Simulation summary

Formula & Space group & System & Functional & Result \\
\hline
Sr$_{2}$SnSb$_{2}$ (strontium tin antimonide) & P4/mbm & - & r²SCAN+rVV10 & reflectance trough wavelength 460 nm; dip reflectance 38 % \\
Ca$_{3}$IrGe$_{3}$ (calcium iridium germanide) & Cmcm & - & r2SCAN & interband ε$_{2}$ at 0.5 eV 13; interband ε$_{2}$ at 0.75 eV 13; interband ε$_{2}$ at 1 eV 13; interband ε$_{2}$ at 1.25 eV 13; interband ε$_{2}$ at 1.5 eV 15; interband ε$_{2}$ at 2 eV 19 \\
trigonal LiTlNpF6 & P-31c, #163 & - & r²SCAN+U & volume 18.3 Å3/atom \\
Gd$_{5}$O$_{4}$(SeO$_{3}$)$_{2}$Cl$_{3}$ & C2/m & 155Gd Mössbauer spectrum & r2SCAN & average isomer shift relative to the SmPd$_{3}$ source 0.55 mm/s \\
intermetallic ScMn$_{6}$Al$_{6}$ & Imm2 & - & r2SCAN & average Bader volume per Sc atom 11.9 Å³; average Bader volume per Mn atom 16.7 Å³; average Bader volume per Al atom 14.0 Å³ \\
C$_{8}$H$_{24}$N$_{6}$NiO$_{4}$ & P-1 & - & r²SCAN+rVV10 & mean atoms-in-molecules (AIM) charge on N -0.60 e; mean atoms-in-molecules (AIM) charge on H 0.12 e; mean atoms-in-molecules (AIM) charge on Ni 1.16 e; mean atoms-in-molecules (AIM) charge on C 0.25 e; mean atoms-in-molecules (AIM) charge on O -0.62 e \\
KLiPb$_{2}$Br$_{6}$ (potassium lithium lead bromide) & R3 & - & HSE06 & theoretical band-gap energy 3.63 eV \\
C$_{8}$H$_{5}$Cl$_{2}$NO & P2$_{1}$/c & - & r²SCAN+rVV10 & 2p-projected electron count per N site in the occupied bands 3.6; occupied N 2p band center relative to the valence band maximum -6.15 eV; 3p-projected electron count per Cl site in the occupied bands 5.0; occupied Cl 3p band center relative to the valence band maximum -3.27 eV \\